Calculated properties

Compound	Space group	Case	Method	Result
ZnGaSbTe	#160	wavelength: 248	HSE06 with independent particles, at long wavelengths	zero-frequency refractive index n(0) from HSE06 bands in the IPA 3.08; static-limit birefringence Δn(0) at the HSE06 independent-particle level 0.047
CsNiO2	I-42d	-	r²SCAN+U	net magnetic moment μ 0.00 μB/atom
ZrGeO$_{4}$	#141	-	DD-r²SCANH with spin-orbit coupling	theoretical E$_{gap}$ 7.41 eV
NiCr$_{2}$O$_{7}$	#14	(001)-oriented surface	r²SCAN+U	valence band maximum below the vacuum level 8.26 eV
Be$_{2}$B$_{2}$O$_{5}$	#4	-	TASK	theoretical min. direct gap minus E$_{g}$ (TASK mGGA) 0.43 eV
MnTiGeO5	P-1, #2	-	r²SCAN+U	theoretical E$_{gap}$ 1.90 eV
Ba2SnBi2	Immm	-	r²SCAN+rVV10	E$_{form}$ -0.87 eV atom⁻¹
RbGaSb$_{4}$	#62	temperature: 300, bands: hse06, carriers: holes, doping: 19	perturbation theory (r²SCAN)	ε$_{∞}$ used in AMSET 11.1
Rb$_{6}$Ag$_{3}$O$_{2}$	#164	-	rev-vdW-DF2	V/N 33.7 Å^3/atom
Tl$_{2}$NiMnO$_{6}$	#73	-	r²SCAN+U	energy separation to the next conduction band at the CBM 0.01 eV; smallest separation ΔE$_{min}$ to the next band for near-edge hole states 0.02 eV; m$_{h}$* along the lightest direction 2.20 m0; hole effective mass in the heaviest direction 3.87 m0; abs(E$_{v}$↑ − E$_{v}$↓) 0.00 eV; energy separation to the next band at the valence band maximum 0.16 eV
Ag$_{2}$BeSiO$_{4}$	#1	-	r²SCAN	volumetric mass density 5.88 g/cm^3; ΔE vs. competing phases 14 meV/atom; cohesive energy 5.11 eV atom⁻¹
LiCuO2	C2/m	temperature: 300	Boltzmann equation in PET-MAD, on a structure that the potential relaxed and DFT didn't	relative coherence contribution to the lattice thermal conductivity at 300 K (BTE, machine-learned potential) 2.52 %; 4ph share of the total scattering rate of heat-carrying phonons at 300 K (phonon BTE with an ML potential) 15.4 %; phonon mean free path at which the normalized cumulative κ$_{L}$ reaches 0.5 (BTE with an MLFF, T = 300 K) 12.9 nm; BTE-calculated a-axis lattice thermal conductivity κ$_{L}$ at T = 300 K using a machine learning potential (MLP) 4.38 W m⁻¹ K⁻¹; b-axis lattice thermal conductivity at 300 K (machine-learned interatomic potential, phonon BTE) 30.05 W m⁻¹ K⁻¹; κ$_{ph}$ ∥ c (300 K, BTE, ML potential) 4.99 W m⁻¹ K⁻¹
BNH	#8	-	r²SCAN+D4	theoretical E$_{gap}$ 3.78 eV
NaPbLaTe$_{3}$	#44	temperature: 600, bands: hse06, carriers: holes, doping: 19	phonons at Γ and the response to a field (r²SCAN+rVV10)	static permittivity entered in the AMSET transport calculation 28.5; effective polar phonon energy 16 meV
MgAg$_{2}$Sb	#139	-	r²SCAN	root-mean-square Fermi speed ⟨v_F²⟩^(1/2) 10.16 10⁵ m/s; ω$_{p}$,a 4.98 eV; b-axis plasma frequency 4.98 eV; ħω_p,c 7.06 eV
Ca$_{3}$YO$_{4}$	#139	-	r²SCAN	lowest plasma energy ħω_p over all polarisations 3.66 eV; ratio of the second-largest to the largest principal plasma energy 1; planar-surface α$_{s}$ 39 %; luminous transmittance in daylight (10 nm film) 97 %; LSPR quality factor −ε′/ε″ (λ = 633 nm) 2.98; reflectance at 633 nm 73 %